Computed values

hexagonal Nd2Tl (#194) was studied in GGA-PBE, where its density equals 8.69 g/cm³, its energy above competing phases equals 17 meV/atom and its states at Fermi level equals 1.38 per eV per atom. Within r2SCAN+rVV10, orthorhombic Pd3Ag2HgTe2 (#51) is found to have a density of 10.68 g/cm³, an energy above competing phases of 34 meV/atom, a cohesive energy of 3.40 eV/atom and a states at Fermi level of 0.43 per eV per atom. orthorhombic LiMgVO4 (#63) was studied in GGA-PBE, where its density equals 3.13 g/cm³, its energy above competing phases equals -5 meV/atom and its cohesive energy equals 5.53 eV/atom. monoclinic sodium cobalt orthosilicate was studied in r²SCAN, where its density equals 3.26 g/cm³, its energy above competing phases equals 22 meV/atom and its cohesive energy equals 5.06 eV/atom. trigonal GdU2O5F (#164) was studied in r²SCAN, where its density equals 9.84 g/cm³ and its cohesive energy equals 7.15 eV/atom. Within r2SCAN+rVV10, trigonal Fe(CN)2 (#162) is found to have a density of 2.84 g/cm³, an energy above competing phases of 295 meV/atom and a cohesive energy of 5.77 eV/atom. When Fe(CN)2 (amorphous) is measured, the density is 1.601 g/cm³ (298 K). Within r2SCAN+U, LaVO3 (Pnma) is found to have a density of 6.50 g/cm³ and an energy above competing phases of -64 meV/atom. tetragonal LiAlSiO4 (#82) was studied in r²SCAN, where its density equals 2.62 g/cm³, its energy above competing phases equals 71 meV/atom and its cohesive energy equals 6.00 eV/atom. Experiment gives LiAlSiO4 (eucryptite) a density of 2.67 g/cm³ (specific gravity). Within r²SCAN, orthorhombic Cs2CoBr4 (#62) is found to have a density of 3.98 g/cm³, an energy above competing phases of -20 meV/atom and a cohesive energy of 3.14 eV/atom. trigonal ZnHfN2 (#156) was studied in r²SCAN, where its density equals 9.37 g/cm³ and its cohesive energy equals 5.53 eV/atom. Within r²SCAN, Sr2LaGaS5 (Fmmm) is found to have a density of 4.19 g/cm³, an energy above competing phases of 62 meV/atom and a cohesive energy of 4.79 eV/atom. Within r2SCAN+rVV10, rhombohedral GeAs2Te (#166) is found to have a density of 5.82 g/cm³, an energy above competing phases of 53 meV/atom, a cohesive energy of 3.16 eV/atom and a states at Fermi level of 0.10 per eV per atom. Within r²SCAN, LaRe3CoB4 (P-1) is found to have a density of 11.68 g/cm³, an energy above competing phases of 43 meV/atom, a cohesive energy of 6.59 eV/atom and a states at Fermi level of 0.37 per eV per atom. monoclinic CuNi(OH)2F2 (#4) was studied in r2SCAN+rVV10, where its density equals 4.76 g/cm³, its energy above competing phases equals -18 meV/atom and its cohesive energy equals 4.13 eV/atom. monoclinic LiNiFe3O6 (#5) was studied in r2SCAN+U, where its density equals 4.96 g/cm³ and its energy above competing phases equals 103 meV/atom. Within r²SCAN, monoclinic AlReO4 (#13) is found to have a density of 8.06 g/cm³, an energy above competing phases of 74 meV/atom and a cohesive energy of 6.05 eV/atom. cubic CaGdMg6 (#225) was studied in r²SCAN, where its density equals 2.71 g/cm³, its cohesive energy equals 2.10 eV/atom and its states at Fermi level equals 0.408 per eV per atom. rhombohedral Ce2Mg8As7 (#166) was studied in r²SCAN, where its density equals 4.29 g/cm³, its energy above competing phases equals 9 meV/atom, its cohesive energy equals 3.44 eV/atom and its states at Fermi level equals 0.11 per eV per atom. La9Rh2Te8 (R-3m) was studied in r²SCAN, where its density equals 6.71 g/cm³, its energy above competing phases equals 2 meV/atom, its cohesive energy equals 5.05 eV/atom and its states at Fermi level equals 0.52 per eV per atom. orthorhombic CoGeO3 (cobalt metagermanate) (#43) was studied in r2SCAN+U, where its density equals 5.66 g/cm³ and its energy above competing phases equals 107 meV/atom. trigonal CdI (#164) was studied in r2SCAN+rVV10, where its density equals 5.36 g/cm³ and its cohesive energy equals 1.87 eV/atom. Within GGA-PBEsol, cubic Sc4Pt7Ga6 (#229) is found to have a density of 11.88 g/cm³ and a states at Fermi level of 0.30 per eV per atom. Within r2SCAN+rVV10, ThI2Br2 (Imma) is found to have a density of 5.94 g/cm³, an energy above competing phases of 16 meV/atom and a cohesive energy of 4.12 eV/atom. monoclinic Na2CuBe3P3 (#8) was studied in r2SCAN+rVV10, where its density equals 2.88 g/cm³, its energy above competing phases equals 64 meV/atom and its cohesive energy equals 3.60 eV/atom. Within r²SCAN, tetragonal RaZn2As2 (#139) is found to have a density of 7.02 g/cm³, an energy above competing phases of 7 meV/atom and a cohesive energy of 2.80 eV/atom. hexagonal EuNb4S5 (#187) was studied in r²SCAN, where its density equals 6.64 g/cm³, its energy above competing phases equals 215 meV/atom, its cohesive energy equals 5.46 eV/atom and its states at Fermi level equals 0.48 per eV per atom. Within r2SCAN+rVV10, orthorhombic HgBrCl (#62) is found to have a density of 6.11 g/cm³, an energy above competing phases of 12 meV/atom and a cohesive energy of 1.86 eV/atom. Experiment gives HgBrCl (phase not stated) a density of 5.72 g/cm³. CrAsS (Pca21) was studied in r²SCAN, where its density equals 5.02 g/cm³, its energy above competing phases equals 55 meV/atom and its cohesive energy equals 3.72 eV/atom. Within GGA-PBE, tetragonal Ti2NiRuSb2 (#122) is found to have a density of 7.48 g/cm³, an energy above competing phases of -89 meV/atom and a cohesive energy of 5.18 eV/atom. MgCrN2 (P63/mmc) was studied in r²SCAN, where its density equals 5.00 g/cm³ and its cohesive energy equals 4.51 eV/atom. tetragonal MnReF6 (#87) was studied in r2SCAN+U, where its density equals 4.65 g/cm³ and its energy above competing phases equals 13 meV/atom. triclinic Zn2(PO4)(OH) (zinc hydroxide phosphate) (#2) was studied in GGA-PBE, where its density equals 3.94 g/cm³, its energy above competing phases equals 2 meV/atom and its cohesive energy equals 4.34 eV/atom. Experiment gives it a density of 4.21 g/cm³ (tarbuttite, X-ray density).